Crystal; Space group; Method; Result
Ag3ZrF7; Cm; r²SCANh; net spin moment 0.00 μ_B/atom
KNa2Mg2H7; I4/mmm; r²SCAN+rVV10; net spin moment 0.00 μ_B/atom
calcium monophosphide; P-62m, #189; r²SCAN+rVV10; compression modulus 58 GPa
FeCo3Ni3; R3, #146; r2SCAN; formation energy -0.03 eV atom⁻¹